CCSD(T)//ωB97X-D3(BJ) run on gas-phase dissociative ionization e⁻ + SbMe2(SMe) → SbMe2 + SMe⁺ + 2 e⁻ (remark: not checked against measurements) finished: thermochemical reaction threshold ΔE(0 K) = 11.76 eV
CCSD(T)//ωB97X-D3(BJ) run on the gas-phase dissociative electron attachment e⁻ + HfCl(OEt) → HfCl + OEt⁻ (remark: not checked against measurements; the spin-orbit correction may lower a closed shell slightly too much) finished: thermochemical reaction threshold ΔE(0 K) = 3.81 eV
r2SCAN-D4//ωB97X-D3(BJ) run on the gas-phase ion-pair formation e⁻ + AsPhCl2 → AsPhCl⁺ + Cl⁻ + e⁻ (remark: not checked against measurements) finished: thermochemical reaction threshold ΔE(0 K) = 7.11 eV
B2GP-PLYP-D3(BJ)//ωB97X-D3(BJ) run on the gas-phase dissociative electron attachment e⁻ + SiH2(iBu) → SiH2 + iBu⁻ (remark: not checked against measurements) finished: thermochemical reaction threshold ΔE(0 K) = 2.68 eV
PBE0-D3(BJ)//ωB97X-D3(BJ) run on Cl-loss channel forming Rh(PF3)2⁻ in DEA to gaseous RhCl(PF3)2 (remark: not checked against measurements) finished: thermochemical reaction threshold ΔE(0 K) = 1.22 eV
B2GP-PLYP-D3(BJ)//ωB97X-D3(BJ) run on gas-phase dissociative ionization e⁻ + GeMe(NH2)3 → Ge(NH2)3⁺ + CH3 + 2 e⁻ (remark: not checked against measurements) finished: thermochemical reaction threshold ΔE(0 K) = 9.30 eV
B2GP-PLYP-D3(BJ)//ωB97X-D3(BJ) run on gas-phase ion-pair formation e⁻ + AlMe(NMe2)2 → Al(NMe2)2⁺ + CH3⁻ + e⁻ (remark: not checked against measurements) finished: thermochemical reaction threshold ΔE(0 K) = 9.79 eV
r2SCAN-D4//ωB97X-D3(BJ) run on the gas-phase ion-pair formation e⁻ + LaH(OMe)2 → LaH(OMe)⁺ + OCH3⁻ + e⁻ (remark: not checked against measurements) finished: thermochemical reaction threshold ΔE(0 K) = 8.32 eV
B2GP-PLYP-D3(BJ)//ωB97X-D3(BJ) run on gas-phase ion-pair formation e⁻ + InMe2(SH) → InMe(SH)⁺ + CH3⁻ + e⁻ (remark: not checked against measurements) finished: thermochemical reaction threshold ΔE(0 K) = 9.15 eV
PBE0-D3(BJ)//ωB97X-D3(BJ) run on gas-phase dissociative electron attachment e⁻ + HfMeF3 → HfF3 + CH3⁻ (remark: not checked against measurements) finished: thermochemical reaction threshold ΔE(0 K) = 3.44 eV
CCSD(T)//ωB97X-D3(BJ) run on gas-phase ion-pair formation e⁻ + SnH3(tBu) → SnH2(tBu)⁺ + H⁻ + e⁻ (remark: not checked against measurements) finished: thermochemical reaction threshold ΔE(0 K) = 9.37 eV
ωB97M-V//ωB97X-D3(BJ) run on the gas-phase ion-pair formation e⁻ + ReO2(OMe) → ReO(OMe)⁺ + O⁻ + e⁻ (remark: not checked against measurements) finished: thermochemical reaction threshold ΔE(0 K) = 13.49 eV
CCSD(T)//ωB97X-D3(BJ) run on the gas-phase dissociative ionization e⁻ + RuO2H2 → RuO2H⁺ (rearranged) + H + 2 e⁻ (remark: not checked against measurements; some of this molecule's thresholds have a large triples correction) finished: thermochemical reaction threshold ΔE(0 K) = 12.21 eV
r2SCAN-D4//ωB97X-D3(BJ) run on O-loss channel forming OsCl3⁻ in DEA to gaseous OsOCl3 (remark: not checked against measurements) finished: thermochemical reaction threshold ΔE(0 K) = 2.75 eV
r2SCAN-D4//ωB97X-D3(BJ) run on gas-phase dissociative ionization e⁻ + Si(O)MeCl → SiOCl⁺ + CH3 + 2 e⁻ (remark: not checked against measurements) finished: thermochemical reaction threshold ΔE(0 K) = 12.80 eV
CCSD(T)//ωB97X-D3(BJ) run on F-loss channel forming AsO⁻ in DEA to gaseous AsOF (remark: not checked against measurements) finished: thermochemical reaction threshold ΔE(0 K) = 3.60 eV
ωB97M-V//ωB97X-D3(BJ) run on the gas-phase dissociative electron attachment e⁻ + nPrCHO → CH2CH2CHO⁻ + CH3, parent molecule: butanal (remark: not checked against measurements) finished: thermochemical reaction threshold ΔE(0 K) = 3.17 eV
CCSD(T)//ωB97X-D3(BJ) run on gas-phase dissociative ionization e⁻ + Ca(allyl)2 → Ca(allyl)⁺ + allyl + 2 e⁻ (remark: not checked against measurements) finished: thermochemical reaction threshold ΔE(0 K) = 7.88 eV
B2GP-PLYP-D3(BJ)//ωB97X-D3(BJ) run on CF3-loss channel in gas-phase electron ionization of GeH2(CF3) yielding 2 electrons and GeH2⁺ as loosely associated fragments (remark: not checked against measurements) finished: thermochemical reaction threshold ΔE(0 K) = 10.83 eV
B2GP-PLYP-D3(BJ)//ωB97X-D3(BJ) run on the gas-phase dissociative ionization e⁻ + PtOBr2 → PtOBr⁺ + Br + 2 e⁻ (remark: not checked against measurements; a ground state's spin is unsure) finished: thermochemical reaction threshold ΔE(0 K) = 11.95 eV
B2GP-PLYP-D3(BJ)//ωB97X-D3(BJ) run on gas-phase dissociative ionization e⁻ + SiEt4 → SiEt3⁺ + C2H5 + 2 e⁻ (remark: not checked against measurements) finished: thermochemical reaction threshold ΔE(0 K) = 9.64 eV
ωB97M-V//ωB97X-D3(BJ) run on SiHFCl + Br⁺ + 2e⁻ channel in the electron ionization of gas-phase SiHFClBr (remark: not checked against measurements) finished: thermochemical reaction threshold ΔE(0 K) = 15.80 eV
B2GP-PLYP-D3(BJ)//ωB97X-D3(BJ) run on gas-phase dissociative electron attachment e⁻ + ZrCl4(NMe3) → ZrCl3(NMe3)⁻ + Cl (remark: not checked against measurements; a ground state's spin is unsure) finished: thermochemical reaction threshold ΔE(0 K) = 4.27 eV
ωB97M-V//ωB97X-D3(BJ) run on the gas-phase dissociative electron attachment e⁻ + Si5H12 → Si(SiH3)3⁻ + SiH3 (remark: not checked against measurements) finished: thermochemical reaction threshold ΔE(0 K) = 0.62 eV
B2GP-PLYP-D3(BJ)//ωB97X-D3(BJ) run on ionizing collision of an electron with a free SiF molecule yielding Si + F⁺ + 2e (remark: not checked against measurements) finished: thermochemical reaction threshold ΔE(0 K) = 23.40 eV
PBE0-D3(BJ)//ωB97X-D3(BJ) run on gas-phase dissociative electron attachment e⁻ + Mo(NtBu)Br → MoBr⁻ + NtBu (remark: not checked against measurements) finished: thermochemical reaction threshold ΔE(0 K) = 3.17 eV
r2SCAN-D4//ωB97X-D3(BJ) run on I-loss channel forming FeI(CO)⁻ in DEA to gaseous FeI2(CO) (remark: not checked against measurements) finished: thermochemical reaction threshold ΔE(0 K) = 0.59 eV
CCSD(T)//ωB97X-D3(BJ) run on the gas-phase dissociative electron attachment e⁻ + Ru(CO)(NH3) → Ru(CO)⁻ + NH3 (remark: not checked against measurements; spin-contaminated) finished: thermochemical reaction threshold ΔE(0 K) = -0.06 eV
r2SCAN-D4//ωB97X-D3(BJ) run on the gas-phase dissociative electron attachment e⁻ + TaCl5(PH3) → TaCl4(PH3) + Cl⁻ (remark: not checked against measurements) finished: thermochemical reaction threshold ΔE(0 K) = 0.22 eV
ωB97M-V//ωB97X-D3(BJ) run on VO2 + F⁺ + 2e⁻ channel in the electron ionization of gas-phase VO2F (remark: not checked against measurements) finished: thermochemical reaction threshold ΔE(0 K) = 22.95 eV
ωB97M-V//ωB97X-D3(BJ) run on the gas-phase dissociative electron attachment e⁻ + Ru(allyl)2(CO)2 → Ru(allyl)2(CO)⁻ + CO (remark: not checked against measurements) finished: thermochemical reaction threshold ΔE(0 K) = 0.72 eV
ωB97M-V//ωB97X-D3(BJ) run on SnClI + Cl⁺ + 2e⁻ channel in the electron ionization of gas-phase SnCl2I (remark: not checked against measurements) finished: thermochemical reaction threshold ΔE(0 K) = 15.00 eV